C44H26 (P-1) / HSE06 hybrid DFT / computed band gap E<sub>g</sub> 2.43 eV
Ag4AuZn5 (P4/mmm) / r2SCAN meta-GGA / Fermi-level DOS including spin-orbit effects 0.22 per eV per atom